Calculated properties

Crystal & Space group & System & Theory & Result \\
\hline
SnSiO4 & P21 & F substituting for O (site 3 of 8), 1 in 16 & DFT (PBEsol) & length of lattice vector a 7.535 Å; unit-cell parameter b 7.562 Å; unit-cell parameter c 7.539 Å; mean dopant–neighbour distance over the 2 closest atoms 1.773 Å; change in cell volume per atom 1.867 % \\
Sr3Si2Sb4 & C2/c & S_{Sb} center (next to 1 Si), site fraction 1/16 & r2SCAN meta-GGA & length of lattice vector a 9.703 Å; unit-cell parameter b 18.10 Å; unit-cell parameter c 7.901 Å; avg. dopant–NN distance 2.229 Å; change in cell volume per atom -1.783 % \\
Al2BiLuO6 & R3 & Sn_{Bi} center, site fraction 1/4 & DFT-LDA & calculated largest energy gap near the Fermi level 1.448 eV; calculated HOMO-LUMO gap 0.145 eV \\
WMoSe3Te & P3m1 & neutral Se vacancy (site 2 of 3), 24-atom cell, from the pure elements & PBE+D3(BJ) & formation energy 3.45 eV \\